Calculated properties

Ag2AuSb in I4/mmm, tetragonal by HSE06 => calculated band gap 0.0 eV
Ca4AgSnN2 in Amm2 by r2SCAN => calculated band gap 0.0 eV